Crystal  Symmetry  Case  Theory  Remark  Result
B4P3N  Imm2, No. 44  -  DFT-LDA  -  softest optical mode frequency at q = 0 (negative if unstable) -43.96 cm^-1
Co2NbMg  P4/mmm, No. 123  -  DFT (PBEsol)  -  D(E) averaged from about 0.2 eV below to about 0.2 eV above E_F 0.809 states/eV per atom; spin polarization ratio near the Fermi energy 27.81 %; arithmetic mean of the Voigt and Reuss shear moduli 60.50 GPa; VRH-averaged elastic modulus E 156.4 GPa; C11 229.9 GPa; C12 137.7 GPa
Sc2PN  P4/mmm, No. 123  under an applied pressure of 1.5 GPa  rVV10  -  V/N 15.3 Å^3/atom
GaB2N2P  I-4m2, No. 119  -  optB88-vdW  doubtful: it includes the strain energy of another functional's geometry  ΔH_f -0.52 eV per atom
AlW2C  P63/mmc, No. 194  (10-10)-plane biaxial strain: -1.5%  r2SCAN meta-GGA  -  D(E) averaged from about 0.2 eV below to about 0.2 eV above E_F 0.552 states/eV per atom; E_strain 7.779 meV atom⁻¹; average in-plane normal stress (+ tensile, − compressive) -6.609 GPa
NbOClBr2  C2, No. 5  -  DFT-LDA  -  conduction-band effective mass 3.63 mₑ
Ta2VCo  Immm  -  optB86b-vdW  -  magnetization M 0.08 μB per atom
Sb3GaPAs3  R3m, No. 160  -  DFT (PBEsol)  -  ΔH_f 0.10 eV per atom